Relaxed structures from a DFT study of interstitial O near the interface of Al2O3 on GaN(0001)

They can include metastable forms and reference structures, such as a clean host or a free molecule. Learned potentials proposed many of the starting structures, and made any amorphous part.

A periodic cell (Al52Ga75H4N75O80, charge +1, net moment 1 μB), relaxed in r2SCAN:
286
Lattice="11.4785 0 0 -0.4415 11.47 0 -0.3313 -0.3754 23.6772" pbc="T T T"
N 7.864 5.499 0.037
N 0.797 10.089 0.033
N 8.742 2.46 0.104
N 2.529 4.007 0.075
N 10.956 4.788 0.12
N 6.963 8.553 0.147
N 6.54 0.173 0.222
N 0.337 1.689 0.184
N 4.751 6.265 0.163
N 1.686 7.063 0.249
N 3.906 9.366 0.188
N 10.049 7.833 0.291
N 9.156 10.889 0.284
Ga 5.162 1.485 0.663
Ga 2.161 2.196 0.688
Ga 7.357 3.739 0.667
Ga 4.314 4.47 0.745
Ga 2.546 10.629 0.737
Ga 8.299 0.735 0.838
Ga 10.475 3.012 0.758
Ga 1.226 5.243 0.794
Ga 9.578 6.005 0.798
Ga 6.557 6.75 0.767
Ga 3.484 7.572 0.81
Ga 0.346 8.359 0.828
Ga 5.673 9.83 0.818
Ga 10.968 11.338 0.79
Ga 8.684 9.082 0.876
N 5.185 1.446 2.655
N 2.114 2.207 2.659
N 10.499 2.98 2.71
N 7.395 3.733 2.669
N 4.308 4.492 2.71
N 1.229 5.264 2.738
N 9.612 6.017 2.748
N 6.531 6.789 2.729
N 3.44 7.562 2.749
N 2.541 10.624 2.708
N 10.953 11.379 2.737
N 8.282 0.698 2.766
N 0.356 8.333 2.768
N 8.722 9.09 2.798
N 5.652 9.857 2.757
Ga 3.433 0.943 3.324
Ga 0.354 1.711 3.332
Ga 5.64 3.217 3.323
Ga 6.505 0.189 3.356
Ga 8.726 2.489 3.356
Ga 2.55 3.978 3.351
Ga 10.942 4.754 3.377
Ga 7.841 5.501 3.351
Ga 4.764 6.274 3.351
Ga 1.678 7.042 3.379
Ga 10.056 7.804 3.374
Ga 6.957 8.569 3.397
Ga 3.874 9.355 3.355
Ga 0.796 10.115 3.392
Ga 9.168 10.886 3.37
N 6.508 0.183 5.31
N 3.422 0.943 5.289
N 0.345 1.718 5.29
N 8.737 2.473 5.317
N 5.641 3.224 5.288
N 2.54 3.98 5.315
N 10.942 4.757 5.335
N 7.849 5.518 5.307
N 4.759 6.289 5.309
N 1.671 7.034 5.332
N 10.058 7.808 5.329
N 6.97 8.587 5.345
N 3.874 9.349 5.312
N 9.16 10.882 5.318
N 0.779 10.111 5.356
Ga 11.353 -0.048 5.913
Ga 8.276 0.688 5.946
Ga 5.182 1.451 5.94
Ga 7.403 3.74 5.938
Ga 4.314 4.499 5.917
Ga 6.531 6.794 5.941
Ga 3.435 7.563 5.946
Ga 0.343 8.296 5.945
Ga 5.64 9.869 5.948
Ga 2.569 10.634 5.928
Ga 2.101 2.2 5.962
Ga 10.502 2.975 5.964
Ga 1.226 5.254 5.979
Ga 9.608 6.026 5.958
Ga 8.748 9.095 5.963
N 11.345 -0.038 7.864
N 8.275 0.678 7.904
N 5.159 1.447 7.894
N 2.089 2.187 7.936
N 10.507 2.968 7.933
N 7.407 3.744 7.89
N 4.309 4.507 7.865
N 9.61 6.034 7.915
N 6.544 6.814 7.889
N 3.428 7.568 7.905
N 0.357 8.301 7.923
N 8.781 9.098 7.925
N 5.638 9.877 7.901
N 2.551 10.624 7.9
N 1.22 5.253 7.957
Ga 0.75 10.132 8.273
Ga 6.499 0.202 8.542
Ga 8.725 2.46 8.526
Ga 5.631 3.232 8.49
Ga 2.573 3.966 8.537
Ga 7.845 5.528 8.544
Ga 4.775 6.292 8.482
Ga 6.99 8.611 8.502
Ga 3.877 9.35 8.536
Ga 3.414 0.922 8.587
Ga 0.331 1.69 8.61
Ga 10.904 4.759 8.57
Ga 1.687 7.04 8.58
Ga 10.078 7.794 8.588
Ga 9.171 10.896 8.563
O 0.388 10.367 10.167
N 5.631 3.246 10.415
N 4.802 6.3 10.406
N 7.04 8.647 10.437
N 6.46 0.244 10.495
N 8.722 2.463 10.466
N 2.618 3.92 10.505
N 7.819 5.526 10.509
N 3.935 9.335 10.48
N 9.145 10.918 10.528
N 3.389 0.888 10.555
N 0.314 1.695 10.627
N 10.877 4.763 10.552
N 1.736 6.937 10.57
N 10.098 7.744 10.553
Ga 7.378 3.724 11.047
Ga 1.245 5.136 11.018
Ga 10.436 2.979 11.137
Ga 4.384 4.542 11.067
Ga 6.528 6.859 11.065
Ga 3.519 7.552 11.094
Ga 8.809 9.112 11.097
N 1.146 9.662 11.061
Ga 5.709 9.897 11.054
Ga 8.218 0.704 11.174
Ga 5.146 1.533 11.168
Ga 2.12 2.181 11.228
Ga 9.517 6.004 11.28
Ga 2.793 10.616 11.347
Ga 11.2 0.012 11.384
Ga 0.328 7.957 11.402
H 8.292 0.646 12.708
O 6.624 7.378 12.825
O 4.8 1.948 12.934
O 7.31 3.376 12.87
O 4.778 4.771 12.906
O 1.1 4.98 12.854
O 3.905 7.498 12.896
O 9.126 8.956 12.922
O 5.389 9.97 12.873
O -0.184 10.718 13.007
O 1.825 2.403 13.066
O 10.37 2.979 13.072
O 9.052 6.12 13.139
O 2.66 10.864 13.191
O 0.232 7.767 13.272
Al 5.603 3.311 13.748
Al 8.178 7.669 13.672
Al 0.481 3.544 13.805
Al 5.342 8.343 13.813
Al 8.703 2.896 13.892
Al 4.049 6.049 13.924
Al 0.856 6.292 14.014
Al 4.271 10.844 13.975
Al 10.591 9.188 14.108
Al 1.165 11.195 14.327
Al 2.833 2.421 14.561
O 8.631 1.323 14.752
O -0.304 5.169 14.839
O 2.464 6.156 14.773
O 6.996 8.606 14.85
Al 9.34 5.717 14.932
O 5.509 0.497 15.032
O 4.12 3.609 15.003
O 4.332 9.391 14.997
O 0.374 0.809 15.121
O 5.119 6.835 15.053
O 9.651 7.619 15.108
O 6.645 2.978 15.229
O 8.967 3.999 15.192
O 0.702 9.665 15.214
O 9.445 10.248 15.203
O 2.982 0.791 15.3
Al 10.117 0.508 15.381
O 1.348 3.153 15.371
Al 7.011 1.182 15.612
O 7.544 5.934 15.663
Al 7.968 9.637 15.949
Al 6.519 7.309 16.139
Al 7.46 4.215 16.303
Al 4.473 0.856 16.529
Al 2.436 6.497 16.514
Al 0.623 1.963 16.636
Al -0.154 5.046 16.645
O 7.251 11.092 16.557
Al 4.347 3.975 16.738
Al 4.087 9.154 16.684
O 0.747 6.497 16.835
O 2.585 8.231 16.813
O 10.323 1.431 16.851
Al 0.981 9.121 16.878
O 9.738 5.817 16.961
Al 9.627 7.602 17.032
O 7.976 8.27 17.088
O 6.143 1.442 17.224
O 3.817 2.39 17.308
O 5.926 4.532 17.377
O 3.232 5.224 17.427
O 5.333 8.033 17.355
O 10.774 8.904 17.423
O -0.014 3.54 17.52
O 3.978 10.754 17.462
O 8.505 3.816 17.781
Al 9.565 2.457 18.039
Al 7.147 0.366 18.088
O 1.497 1.374 18.1
O 1.557 9.857 18.465
Al 9.064 5.356 18.702
O 8.495 1.187 18.764
Al 3.332 2.336 19.006
O 9.704 7.225 18.994
Al 5.075 7.672 19.076
Al 10.272 9.306 19.111
Al 1.531 -0.019 19.202
Al 5.9 4.644 19.21
O 8.68 10.12 19.346
O 5.906 10.789 19.253
O -0.63 11.018 19.311
Al 0.313 3.464 19.395
O 2.139 3.675 19.354
O 10.714 4.962 19.446
Al 2.925 5.325 19.379
O 4.648 6.009 19.433
O 1.668 6.647 19.436
O 3.744 8.811 19.409
Al 4.092 10.653 19.366
O 10.565 2.193 19.515
O 3.398 0.607 19.597
Al 1.94 8.45 19.646
Al 9.863 0.498 19.684
O 4.825 3.274 19.683
O 7.541 5.214 19.709
Al -0.195 6.669 19.819
O 6.504 8.09 19.939
Al 7.116 9.684 19.867
O 0.114 8.505 20.075
O 1.582 -0.281 21.133
O 6.734 2.08 21.344
O 0.536 3.624 21.313
O 3.038 5.144 21.302
O 3.976 10.619 21.321
O 9.324 0.626 21.414
O 3.403 2.288 21.54
O 5.81 4.775 21.533
O 2.04 8.648 21.467
Al 5.248 2.941 21.563
O 8.964 3.858 21.578
O 10.786 6.32 21.557
O 7.243 9.758 21.636
Al 3.164 0.457 21.672
Al 7.607 5.134 21.653
O 8.025 6.922 21.728
O 4.829 7.646 21.738
O 10.028 9.263 21.739
Al 0.475 9.593 21.761
Al 8.351 2.132 21.893
Al 2.235 3.646 21.864
Al 10.608 4.52 21.916
Al 6.633 8.069 21.887
Al 4.479 5.898 21.977
Al 3.663 9.003 22.012
Al 9.632 7.528 22.143
Al 8.765 10.477 22.143
H -0.018 1.291 22.84
H 6.243 -0.232 22.878
H 1.35 6.715 22.906
N 3.094 0.512 23.645
N 5.261 2.867 23.645

A periodic cell (Al52Ga75H4N75O80, charge +1, net moment 1 μB), relaxed in r2SCAN:
286
Lattice="11.4785 0 0 -0.4415 11.47 0 -0.3313 -0.3754 23.6772" pbc="T T T"
N 7.862 5.502 0.038
N 0.795 10.091 0.034
N 8.739 2.463 0.105
N 2.527 4.011 0.074
N 10.954 4.792 0.123
N 6.962 8.556 0.148
N 6.538 0.176 0.223
N 0.336 1.693 0.184
N 4.749 6.268 0.166
N 1.684 7.066 0.25
N 3.905 9.368 0.189
N 10.047 7.837 0.292
N 9.155 10.893 0.284
Ga 5.16 1.488 0.664
Ga 2.159 2.2 0.689
Ga 7.355 3.743 0.668
Ga 4.312 4.473 0.747
Ga 2.545 10.632 0.738
Ga 8.297 0.738 0.839
Ga 10.473 3.015 0.76
Ga 1.225 5.247 0.796
Ga 9.575 6.008 0.8
Ga 6.555 6.754 0.769
Ga 3.482 7.575 0.813
Ga 0.344 8.361 0.829
Ga 5.671 9.833 0.819
Ga 10.967 11.342 0.79
Ga 8.683 9.086 0.878
N 5.185 1.449 2.655
N 2.113 2.211 2.66
N 10.498 2.984 2.711
N 7.394 3.737 2.67
N 4.306 4.496 2.711
N 1.228 5.268 2.739
N 6.53 6.793 2.731
N 2.541 10.628 2.707
N 10.953 11.383 2.736
N 8.282 0.702 2.766
N 9.611 6.022 2.75
N 3.438 7.566 2.751
N 0.356 8.336 2.768
N 8.722 9.094 2.8
N 5.651 9.861 2.757
Ga 3.432 0.947 3.324
Ga 0.353 1.714 3.333
Ga 5.64 3.221 3.324
Ga 6.504 0.193 3.356
Ga 8.725 2.493 3.357
Ga 2.549 3.982 3.352
Ga 10.941 4.758 3.378
Ga 7.84 5.505 3.353
Ga 4.763 6.277 3.352
Ga 1.676 7.046 3.383
Ga 10.057 7.809 3.378
Ga 6.957 8.573 3.398
Ga 3.873 9.359 3.357
Ga 0.795 10.119 3.391
Ga 9.169 10.89 3.372
N 6.51 0.187 5.31
N 3.422 0.946 5.288
N 0.345 1.721 5.29
N 8.738 2.477 5.318
N 5.642 3.228 5.289
N 2.539 3.985 5.317
N 10.942 4.761 5.337
N 7.85 5.523 5.309
N 4.76 6.293 5.311
N 1.67 7.04 5.336
N 10.061 7.813 5.333
N 6.971 8.591 5.345
N 3.874 9.352 5.313
N 0.779 10.116 5.349
N 9.163 10.887 5.318
Ga 11.358 -0.048 5.92
Ga 8.278 0.691 5.944
Ga 5.182 1.454 5.938
Ga 7.404 3.744 5.939
Ga 4.314 4.502 5.917
Ga 6.531 6.798 5.941
Ga 3.435 7.567 5.947
Ga 5.64 9.872 5.947
Ga 2.564 10.636 5.929
Ga 2.1 2.203 5.961
Ga 10.503 2.978 5.964
Ga 1.226 5.259 5.981
Ga 9.609 6.032 5.959
Ga 0.346 8.31 5.954
Ga 8.749 9.1 5.962
N 11.347 -0.032 7.863
N 8.276 0.683 7.903
N 5.163 1.45 7.893
N 2.09 2.189 7.935
N 10.507 2.975 7.932
N 7.409 3.749 7.891
N 4.31 4.51 7.866
N 9.611 6.039 7.918
N 6.545 6.818 7.89
N 3.428 7.57 7.908
N 0.361 8.311 7.929
N 8.781 9.102 7.924
N 5.641 9.879 7.9
N 2.555 10.627 7.892
N 1.221 5.256 7.96
Ga 0.756 10.145 8.345
Ga 6.503 0.205 8.54
Ga 8.727 2.464 8.525
Ga 5.633 3.235 8.489
Ga 2.575 3.967 8.535
Ga 7.845 5.532 8.544
Ga 4.776 6.294 8.482
Ga 6.993 8.615 8.502
Ga 3.878 9.355 8.528
Ga 3.417 0.922 8.575
Ga 0.329 1.695 8.61
Ga 10.905 4.763 8.572
Ga 1.686 7.045 8.581
Ga 10.081 7.8 8.58
Ga 9.175 10.902 8.56
N 0.482 10.377 10.256
N 5.633 3.247 10.416
N 4.803 6.3 10.408
N 7.046 8.647 10.439
N 6.468 0.246 10.493
N 3.389 0.879 10.55
N 8.724 2.466 10.466
N 2.625 3.911 10.505
N 7.817 5.53 10.511
N 3.952 9.332 10.474
N 9.154 10.918 10.524
N 0.313 1.703 10.625
N 10.877 4.766 10.557
N 1.739 6.92 10.576
N 10.106 7.756 10.554
Ga 7.381 3.724 11.047
Ga 1.25 5.118 11.021
O 1.254 9.543 11.01
Ga 10.438 2.976 11.141
Ga 4.385 4.542 11.069
Ga 6.526 6.864 11.069
Ga 3.519 7.552 11.09
Ga 8.809 9.121 11.101
Ga 5.722 9.9 11.058
Ga 8.232 0.705 11.173
Ga 5.155 1.534 11.164
Ga 2.116 2.174 11.224
Ga 9.514 6.004 11.282
Ga 2.854 10.613 11.345
Ga 11.241 -0.022 11.387
Ga 0.327 7.898 11.406
H 8.296 0.637 12.707
O 6.614 7.394 12.828
O 4.801 1.932 12.933
O 7.309 3.371 12.869
O 4.779 4.769 12.91
O 1.103 4.979 12.858
O 3.9 7.507 12.893
O 9.119 8.96 12.925
O 5.358 9.992 12.87
O 1.825 2.397 13.062
O 10.373 2.983 13.078
O 9.047 6.127 13.138
O -0.212 10.718 13.053
O 2.631 10.848 13.161
O 0.239 7.77 13.263
Al 5.602 3.302 13.75
Al 8.17 7.677 13.676
Al 0.487 3.543 13.807
Al 5.329 8.366 13.815
Al 8.705 2.899 13.895
Al 4.055 6.058 13.918
Al 0.861 6.293 14.02
Al 4.239 10.876 13.984
Al 10.583 9.209 14.107
Al 1.145 11.176 14.328
Al 2.836 2.404 14.553
O 8.639 1.325 14.754
O -0.301 5.173 14.843
O 2.471 6.156 14.771
Al 9.34 5.725 14.931
O 6.986 8.623 14.852
O 5.525 0.5 15.037
O 4.124 3.589 15.001
O 4.311 9.41 14.995
O 5.113 6.851 15.053
O 9.645 7.624 15.107
O 0.39 0.8 15.158
O 6.652 2.98 15.228
O 8.964 4.01 15.19
O 0.702 9.646 15.22
O 9.441 10.254 15.217
O 3.012 0.761 15.267
Al 10.126 0.513 15.388
O 1.359 3.143 15.367
Al 7.022 1.187 15.618
O 7.539 5.943 15.662
Al 7.961 9.647 15.955
Al 6.515 7.32 16.137
Al 7.457 4.224 16.3
Al 4.487 0.856 16.53
Al 2.444 6.502 16.511
Al 0.623 1.977 16.647
Al -0.151 5.066 16.65
O 7.252 11.102 16.569
Al 4.342 3.969 16.734
Al 4.087 9.163 16.684
O 0.748 6.526 16.814
O 2.595 8.23 16.822
O 10.318 1.457 16.85
Al 0.978 9.099 16.881
O 9.738 5.827 16.963
Al 9.62 7.611 17.032
O 7.97 8.276 17.089
O 6.147 1.453 17.228
O 3.81 2.382 17.302
O 5.92 4.531 17.372
O 3.225 5.219 17.422
O 5.332 8.044 17.356
O 10.768 8.907 17.428
O 0.01 3.561 17.52
O 3.983 10.76 17.468
O 8.502 3.826 17.78
Al 9.549 2.463 18.045
Al 7.142 0.373 18.097
O 1.5 1.385 18.113
O 1.554 9.855 18.465
Al 9.059 5.365 18.704
O 8.49 1.192 18.773
Al 3.319 2.333 19.001
O 9.696 7.229 18.998
Al 5.073 7.677 19.075
Al 10.27 9.312 19.115
Al 1.532 -0.021 19.203
Al 5.894 4.645 19.206
O 8.679 10.126 19.348
O 5.905 10.794 19.261
O -0.631 11.024 19.309
Al 0.312 3.473 19.395
O 2.138 3.679 19.361
O 10.71 4.969 19.444
Al 2.923 5.327 19.379
O 4.644 6.013 19.425
O 1.663 6.648 19.431
O 3.743 8.814 19.414
Al 4.092 10.655 19.372
O 10.562 2.203 19.511
O 3.396 0.606 19.6
Al 1.939 8.451 19.648
Al 9.864 0.504 19.687
O 4.818 3.275 19.678
O 7.535 5.217 19.708
Al -0.201 6.674 19.823
O 6.502 8.094 19.94
Al 7.115 9.687 19.87
O 0.112 8.508 20.077
O 1.581 -0.281 21.134
O 6.731 2.085 21.342
O 0.532 3.63 21.313
O 3.036 5.15 21.302
O 3.975 10.621 21.325
O 9.325 0.632 21.416
O 3.401 2.291 21.542
O 5.805 4.777 21.532
O 2.038 8.647 21.468
Al 5.244 2.943 21.561
O 8.961 3.862 21.578
O 10.783 6.323 21.559
O 7.242 9.761 21.638
Al 3.162 0.46 21.674
Al 7.602 5.137 21.653
O 8.022 6.925 21.728
O 4.827 7.647 21.739
O 10.026 9.266 21.739
Al 0.474 9.594 21.763
Al 8.347 2.136 21.894
Al 2.232 3.651 21.862
Al 10.605 4.524 21.921
Al 6.631 8.071 21.889
Al 4.476 5.901 21.982
Al 3.661 9.004 22.014
Al 9.628 7.531 22.144
Al 8.764 10.481 22.144
H -0.02 1.295 22.84
H 6.242 -0.23 22.878
H 1.35 6.718 22.906
N 3.092 0.515 23.646
N 5.259 2.87 23.645

A periodic cell (Al52Ga75H4N75O80, charge +2), relaxed in r2SCAN:
286
Lattice="11.4785 0 0 -0.4415 11.47 0 -0.3313 -0.3754 23.6772" pbc="T T T"
N 7.866 5.512 0.044
N 0.797 10.106 0.043
N 8.746 2.472 0.121
N 2.532 4.018 0.07
N 10.959 4.798 0.13
N 6.543 0.188 0.23
N 0.339 1.703 0.195
N 4.75 6.281 0.176
N 6.964 8.567 0.157
N 3.906 9.38 0.193
N 1.687 7.081 0.253
N 10.049 7.849 0.298
N 9.159 10.903 0.294
Ga 5.165 1.498 0.667
Ga 2.161 2.211 0.696
Ga 7.36 3.755 0.677
Ga 4.315 4.484 0.748
Ga 2.548 10.644 0.744
Ga 10.48 3.024 0.773
Ga 1.232 5.26 0.791
Ga 9.581 6.02 0.803
Ga 6.558 6.765 0.775
Ga 3.484 7.59 0.821
Ga 0.346 8.375 0.835
Ga 5.672 9.845 0.823
Ga 10.97 11.354 0.8
Ga 8.302 0.747 0.852
Ga 8.685 9.098 0.888
N 5.191 1.466 2.659
N 2.116 2.228 2.671
N 10.505 2.998 2.726
N 7.397 3.755 2.675
N 4.312 4.515 2.711
N 1.232 5.291 2.736
N 6.533 6.812 2.735
N 2.544 10.646 2.713
N 10.957 11.399 2.747
N 8.289 0.715 2.781
N 9.613 6.042 2.754
N 3.44 7.587 2.76
N 0.357 8.357 2.774
N 8.724 9.115 2.814
N 5.652 9.879 2.763
Ga 3.439 0.962 3.326
Ga 0.357 1.725 3.347
Ga 5.643 3.239 3.323
Ga 2.553 4.006 3.344
Ga 6.509 0.209 3.36
Ga 8.725 2.51 3.357
Ga 10.946 4.781 3.371
Ga 7.842 5.524 3.356
Ga 4.767 6.298 3.351
Ga 1.677 7.069 3.385
Ga 10.06 7.828 3.381
Ga 6.956 8.593 3.401
Ga 3.875 9.381 3.364
Ga 0.799 10.138 3.397
Ga 9.18 10.909 3.39
N 6.518 0.208 5.318
N 3.433 0.965 5.293
N 0.35 1.73 5.317
N 8.733 2.5 5.317
N 5.644 3.252 5.29
N 2.544 4.024 5.307
N 10.944 4.793 5.33
N 7.849 5.548 5.314
N 4.762 6.323 5.312
N 1.666 7.075 5.343
N 10.064 7.84 5.341
N 3.874 9.385 5.326
N 6.967 8.617 5.35
N 0.787 10.137 5.361
N 9.184 10.912 5.351
Ga 8.283 0.715 5.945
Ga 5.193 1.478 5.936
Ga 2.121 2.241 5.932
Ga 10.498 3.01 5.936
Ga 7.404 3.77 5.938
Ga 4.321 4.532 5.909
Ga 6.532 6.826 5.945
Ga 3.435 7.596 5.939
Ga 2.561 10.662 5.945
Ga 11.387 -0.045 5.962
Ga 1.226 5.292 5.969
Ga 9.608 6.058 5.954
Ga 0.342 8.343 5.966
Ga 8.743 9.119 5.959
Ga 5.64 9.899 5.956
N 8.286 0.706 7.911
N 5.178 1.481 7.894
N 2.126 2.251 7.894
N 10.497 3.021 7.896
N 7.411 3.775 7.896
N 4.323 4.548 7.859
N 9.603 6.073 7.916
N 6.543 6.85 7.9
N 3.422 7.61 7.899
N 8.763 9.122 7.919
N 5.636 9.912 7.919
N 2.548 10.665 7.925
N -0.076 -0.041 7.965
N 1.216 5.303 7.954
N 0.342 8.35 7.958
Ga 0.361 1.786 8.503
Ga 8.733 2.492 8.515
Ga 5.635 3.267 8.491
Ga 2.583 4.03 8.511
Ga 7.842 5.559 8.545
Ga 4.768 6.334 8.47
Ga 6.983 8.646 8.519
Ga 3.874 9.386 8.532
Ga 0.803 10.125 8.464
Ga 9.166 10.905 8.537
Ga 6.507 0.236 8.555
Ga 3.429 0.977 8.557
Ga 10.899 4.803 8.555
Ga 1.683 7.089 8.563
Ga 10.051 7.83 8.586
N 5.626 3.276 10.426
N 4.769 6.358 10.396
N 6.481 0.277 10.521
N 3.381 0.955 10.529
N 0.376 1.819 10.473
N 8.74 2.485 10.46
N 2.614 4.037 10.476
N 10.868 4.814 10.54
N 7.811 5.559 10.518
N 7.007 8.696 10.464
N 3.844 9.397 10.488
N 9.235 10.908 10.506
N 1.693 7.082 10.569
N 10.059 7.804 10.56
O 0.817 10.083 10.572
Ga -0.069 0.059 10.945
Ga 7.385 3.743 11.047
Ga 1.223 5.241 10.995
Ga 6.5 6.891 11.037
Ga 10.455 3.015 11.109
Ga 4.387 4.595 11.053
Ga 3.494 7.606 11.11
Ga 5.651 9.939 11.065
Ga 8.278 0.717 11.165
Ga 5.14 1.56 11.18
Ga 2.143 2.291 11.161
Ga 8.772 9.141 11.179
Ga 2.635 10.67 11.234
Ga 9.514 6.042 11.292
Ga 0.295 8.143 11.298
H 8.375 0.607 12.694
O 1.083 5.008 12.821
O 6.482 7.289 12.828
O 7.305 3.33 12.862
O 4.768 4.767 12.897
O 3.829 7.49 12.917
O 5.367 9.95 12.884
O 10.79 10.238 12.945
N 0.104 11.192 12.881
O 4.722 1.961 12.961
O 1.837 2.449 12.988
O 10.391 2.98 13.047
O 8.967 8.796 12.997
O 2.604 10.771 13.12
O 9.021 6.062 13.163
O 0.199 7.795 13.198
Al 5.601 3.316 13.745
Al 8.003 7.511 13.679
Al 0.505 3.553 13.775
Al 5.263 8.329 13.828
Al 8.725 2.869 13.874
Al 4.016 6.022 13.921
Al 4.236 10.841 13.949
Al 0.847 6.317 13.968
Al 10.466 8.925 14.29
Al 2.89 2.4 14.445
Al 1.278 11.157 14.512
O 8.629 1.291 14.741
O 2.427 6.138 14.765
O -0.27 5.176 14.855
Al 9.363 5.676 14.95
O 6.926 8.545 14.864
O 5.508 0.479 15.016
O 4.116 3.613 14.994
O 4.275 9.401 14.996
O 0.339 0.701 15.126
O 5.047 6.805 15.09
O 3.024 0.758 15.248
O 6.635 2.965 15.222
O 8.967 3.968 15.187
O 9.702 7.54 15.19
O 0.684 9.585 15.229
O 9.407 10.185 15.236
O 1.373 3.064 15.297
Al 10.075 0.456 15.44
Al 7.009 1.168 15.592
O 7.533 5.928 15.593
Al 7.907 9.581 15.953
Al 6.469 7.259 16.159
Al 7.451 4.204 16.282
Al 4.502 0.855 16.541
Al 2.45 6.506 16.497
O 7.249 11.068 16.549
Al 0.628 2.006 16.626
Al 4.325 3.973 16.73
Al -0.122 5.119 16.672
Al 4.087 9.163 16.696
O 10.32 1.512 16.811
O 0.733 6.632 16.808
O 2.619 8.217 16.823
Al 0.947 8.965 16.899
O 9.73 5.781 16.977
Al 9.591 7.567 17.117
O 7.937 8.213 17.086
O 6.164 1.433 17.211
O 3.829 2.378 17.314
O 5.915 4.556 17.352
O 3.19 5.207 17.416
O 5.324 8.039 17.368
O 10.719 8.9 17.443
O 0.114 3.605 17.498
O 3.983 10.761 17.469
O 8.478 3.805 17.778
O 1.481 1.326 18.035
Al 9.511 2.439 18.042
Al 7.143 0.339 18.082
O 1.528 9.808 18.454
Al 9.06 5.325 18.724
O 8.495 1.154 18.755
Al 3.392 2.341 19.038
O 9.678 7.181 19.005
Al 5.066 7.677 19.091
Al 10.282 9.338 19.13
Al 1.541 -0.035 19.163
Al 5.903 4.653 19.199
O 5.905 10.78 19.258
O -0.627 11.035 19.318
Al 0.33 3.467 19.381
O 2.165 3.65 19.376
O 10.721 4.952 19.439
Al 2.918 5.322 19.386
O 4.64 6.005 19.411
O 1.652 6.635 19.433
O 3.735 8.814 19.422
O 8.68 10.117 19.351
Al 4.093 10.65 19.384
O 10.561 2.21 19.474
O 3.391 0.601 19.579
Al 9.87 0.509 19.699
O 4.864 3.269 19.682
O 7.537 5.205 19.715
Al 1.93 8.441 19.661
Al -0.211 6.66 19.838
O 6.501 8.092 19.948
Al 7.118 9.682 19.882
O 0.095 8.49 20.082
O 1.589 -0.286 21.124
O 0.535 3.621 21.307
O 3.041 5.15 21.301
O 3.972 10.625 21.324
O 9.333 0.64 21.421
O 6.742 2.079 21.357
O 3.418 2.289 21.525
O 5.807 4.785 21.544
O 2.03 8.643 21.476
Al 5.264 2.949 21.582
O 8.965 3.863 21.583
O 10.773 6.314 21.565
O 7.245 9.765 21.646
Al 3.159 0.461 21.681
Al 7.604 5.142 21.668
O 8.023 6.93 21.733
O 4.824 7.649 21.74
O 10.029 9.275 21.745
Al 0.475 9.605 21.776
Al 8.354 2.141 21.914
Al 2.238 3.646 21.856
Al 10.611 4.516 21.929
Al 6.631 8.075 21.9
Al 4.475 5.904 21.994
Al 3.657 9.007 22.017
Al 9.629 7.536 22.151
Al 8.766 10.488 22.155
H 6.252 -0.216 22.886
H -0.017 1.307 22.851
H 1.356 6.739 22.91
N 3.094 0.527 23.65
N 5.265 2.881 23.651
